Calculated properties

Formula & Space group & System & Method & Result \\
\hline
Hf$_{2}$Rh & I4/mcm & - & PET-MAD-S 1.6 (machine-learned potential) & incompressibility 130 GPa \\
Mg2NiAs2O8 & P21/c & - & PBE+U & atomic volume 13.7 A^3/atom \\
TiHfCN & R3m & +1.5% uniaxial deformation along [0001] & r²SCAN & atomic volume 11.1 A^3/atom \\
ordered Sn$_{0.125}$Ge$_{0.875}$ & Amm2 & +1% uniaxial deformation along [100] & optB88-vdW & average DOS within approximately ±0.2 eV of the Fermi level 0.059 states/eV per atom; energy relative to the unstrained structure 0.585 meV/atom; uniaxial stress (tension positive) 0.780 GPa \\